Computed values

| compound | theory | shortest bond from adsorbate N to surface Rh [Å] | shortest bond from adsorbate B to surface Rh [Å] | longest N-B bond length within the adsorbate [Å] |
|---|---|---|---|---|
| NBN adsorbed on the Rh (111) facet | rev-vdW-DF2 | 2.02 | 2.10 | 1.41 |